Task: estimate the rev-vdW-DF2 result for SnSi2 (110) [Imma, orthorhombic] (H-terminated 3.9 Å slab).
Answer: VBM depth below vacuum 5.72 eV

Task: estimate the r2SCAN result for a neutral Ge vacancy (site 4 of 4) in SnSi2Ge3 [Cm] (36-atom cell, from the pure elements) (remark: doubtful).
Answer: defect formation energy 3.66 eV